bare InP(110) surface, surface In atom (bonded to 3 P, and to O of the adsorbate; 0.4 Å below the adsorbate-free surface's top heavy atom) beside intact adsorbed RuO4, coverage 0.68 per nm² | r²SCAN ΔSCF on r²SCAN+rVV10 geometries (remark: its lab check passed, but had no case like this; partly dissociated, with a bond stretched by over 18%; its calibration, in a metal, may not carry over; at best metastable, as a reacted form is lower) | binding energy Eb of the indium 3d5/2 level with respect to the vacuum level of the surface without adsorbates (calibrated to one measured line) 449.03 eV
bixbyite (Ia-3) In2O3 with a hydroxylated (111) face carrying bridging OH at an areal density of 3.4 nm⁻², surface In atom (bonded to 5 O, and to O of the adsorbate; 1.4 Å below the adsorbate-free surface's top heavy atom) beside reacted acetylacetone (enol) (split into C5H7O2 (on In) and H (on O)), coverage 0.56 per nm² | HSE06 ΔSCF on r²SCAN+rVV10 geometries (remark: its calibration, in a metal, may not carry over; other products may be lower) | binding energy Eb of the indium 3d5/2 level with respect to the vacuum level of the surface without adsorbates (calibrated to one measured line) 448.37 eV